DFT results

r²SCAN predicts that PdPt3B2 (Pm) has an electrons per atom (filled shells, Pd 4d) of 9.2, a band centre from the Fermi level (filled shells, Pd 4d) of -3.12 eV, an electrons per atom (filled shells, Pt 5d) of 8.9, a band centre from the Fermi level (filled shells, Pt 5d) of -3.61 eV, an electrons per atom (filled shells, B 2p) of 2.5 and a band centre from the Fermi level (filled shells, B 2p) of -5.08 eV.
r²SCAN+rVV10 gives Bi6Au5 (C2/m, No. 12) an electrons per atom (filled shells, Au 5d) of 9.6, a band centre from the Fermi level (filled shells, Au 5d) of -4.70 eV, an electrons per atom (filled shells, Bi 6s) of 1.9, a band centre from the Fermi level (filled shells, Bi 6s) of -11.00 eV, an electrons per atom (filled shells, Bi 6p) of 3.2 and a band centre from the Fermi level (filled shells, Bi 6p) of -3.25 eV.
r²SCAN+rVV10 gives SrPdSb (P-6m2) an electrons per atom (filled shells, Pd 4d) of 9.5, a band centre from the Fermi level (filled shells, Pd 4d) of -2.77 eV, an electrons per atom (filled shells, Sb 5s) of 1.7, a band centre from the Fermi level (filled shells, Sb 5s) of -9.34 eV, an electrons per atom (filled shells, Sb 5p) of 4.1 and a band centre from the Fermi level (filled shells, Sb 5p) of -2.35 eV.
r²SCAN gives RhNiLaSi2 (P4/nmm, No. 129) an electrons per atom (filled shells, La 5d) of 2.3, a band centre from the Fermi level (filled shells, La 5d) of -2.98 eV, an electrons per atom (filled shells, La 4f) of 0.2, a band centre from the Fermi level (filled shells, La 4f) of -2.10 eV, an electrons per atom (filled shells, Ni 3d) of 8.8 and a band centre from the Fermi level (filled shells, Ni 3d) of -2.27 eV.